{"compound": "Ag-Cu compound AgCu2", "space_group": "No. 8", "system": "point defect Fe_Cu (site 3 of 6), 1 in 24", "method": "DFT (r2SCAN)", "ΔE_sub [eV]": 0.80}